First-principles data

AM05 predicts that Ga₂LuNi [Cmcm, no. 63] (remark: doubtful: the average over energy may be far from the value at the Fermi level itself, and can even change the other way) has a density of states within about 0.2 eV of the Fermi energy of 0.374 states/eV per atom.
PBEsol predicts that Nb₅Si₃Ti [R3, no. 146] has a density of states within about 0.2 eV of the Fermi energy of 0.505 states/eV per atom.
vdW-DF3-opt2 gives LaSrZn2Sn2 [P-3m1] a density of states within about 0.2 eV of the Fermi energy of 0.396 states/eV per atom.
r²SCAN+rVV10 gives Al₂Cu₄NiTi [Pmmm, no. 47] a density of states within about 0.2 eV of the Fermi energy of 0.554 states/eV per atom.
LDA gives ordered Zr₀.₅Ti₁.₅Ge [Fmm2, no. 42] (+2.4% axial strain along [100] at fixed cross-section) a density of states within about 0.2 eV of the Fermi energy of 0.697 states/eV per atom.
GAM predicts that MoCr5AlGa [Pmm2] (-1.2% biaxial strain in the (001) plane) has a density of states within about 0.2 eV of the Fermi energy of 0.684 states/eV per atom.
r2SCAN predicts that Co3Ni [R-3m] has a density of states within about 0.2 eV of the Fermi energy of 0.855 states/eV per atom, an average Fermi velocity of 3.607 10⁵ m/s, a spin polarization near the Fermi level of -70.55 % and a maximum site-projected spin moment of 1.857 μB.
r2SCAN gives cubic perovskite barium ruthenate [Pm-3m, no. 221] a density of states within about 0.2 eV of the Fermi energy of 0.257 states/eV per atom, a spin polarization near the Fermi level of -53.11 % and a maximum site-projected spin moment of 1.595 μB.